Calculated properties

Crystal  System  Method  Remark  Ru 3d5/2 binding energy shift relative to the substrate peak [eV]
bare (110) face of RuAl  surface Ru atom (bonded to H, 6 Al and 4 Ru, and to Si of the adsorbate; 0.1 Å above the adsorbate-free surface's top heavy atom) beside reacted SiHCl3 (split into Cl2Si (on Ru), H (on Ru) and Cl (on Al and Ru)), adsorbed at a surface density of 1.00 × 10¹⁴ per cm²  PBEsol ΔSCF on r2SCAN+rVV10 geometries  its lab check passed, but had no case like this; other products may be lower  0.24